Calculated properties

We ran GGA-PBE on ErNi6Sn6 (P6/mmm) and found that its heat of formation is -0.28 eV per atom. We ran PET-OMat-S (machine-learned potential) on tetragonal Ir2NiSi6 (#139) and found that its heat of formation is -0.46 eV per atom. We ran r²SCAN on cubic W4AlS8 (#216) (remark: doubtful: it includes the strain energy of another functional's geometry) and found that its heat of formation is -0.88 eV per atom. We ran AM05 on cubic Ca3GeS (#221) and found that its heat of formation is -1.01 eV per atom. When NaNbO3 (R3c) is calculated with SevenNet-0 (machine-learned potential), the heat of formation is -2.45 eV per atom. In the lab, NaNbO3 (orthorhombic, Pbcm) shows a formation enthalpy of -1287 kJ/mol, or -2.668 eV/atom (298 K). We ran GGA-PBE on orthorhombic CoWP (#62) and found that its heat of formation is -0.45 eV per atom. We ran PET-OMAD-S (machine-learned potential) on rhombohedral ordered Hg0.8Mg0.2Se0.2Te0.8 (#160) and found that its heat of formation is -0.27 eV per atom. When cubic Nb2CN (#227) is calculated with r²SCAN, the heat of formation is -0.98 eV per atom. When orthorhombic ordered MgS0.5Se0.25Te0.25 (#65) is calculated with GGA-PBE, the heat of formation is -1.10 eV per atom. We ran RPBE on cubic Li2CuBi (#225) and found that its heat of formation is -0.21 eV per atom. When monoclinic Zn2HgS2Se (#8) is calculated with PBEsol+D3(BJ), the heat of formation is -0.63 eV per atom. When tetragonal Fe2Co3Au3 (#115) is calculated with revTPSS (remark: doubtful: it includes the strain energy of another functional's geometry), the heat of formation is 0.15 eV per atom. When A-site-ordered perovskite CaCu3Ru4O12 is calculated with GGA-PBE, the heat of formation is -1.09 eV per atom. When Fe4N (Pm-3m) is calculated with r²SCAN (remark: doubtful: it includes the strain energy of another functional's geometry), the heat of formation is -0.02 eV per atom. Experimentally, Fe4N (Pm-3m) has a formation enthalpy of -2.5 kcal/mol (298 K). We ran GGA-PBEsol on tetragonal Zr5SiN8 (#82) (remark: doubtful: it includes the strain energy of another functional's geometry) and found that its heat of formation is -1.41 eV per atom. We ran GGA-PBEsol on tetragonal Ti2NbW3Al10 (#99) (remark: doubtful: it includes the strain energy of another functional's geometry) and found that its heat of formation is -0.22 eV per atom.